Sr2PtCl8 (space group C2/m) by r2SCAN+rVV10 → distance to the next valence band 0.00 eV
C2H6ONCl (space group P21/m, No. 11) by r2SCAN+rVV10 → distance to the next valence band 0.16 eV